Computed values

We ran HSE06-D3(BJ)//r²SCAN+rVV10 on the reaction SiH2(g) → SiH2* (addition to dangling bonds; one Si atom bonds to the bare site) at a bare C atom on diamond(001)-2×1 with H on all other surface sites (H on an adjacent C, 1.01 nm² surface cell) (remark: not checked against measurements; a structure isn't fully relaxed) and found that its reaction energy ΔE, separated reactants → product is -3.14 eV.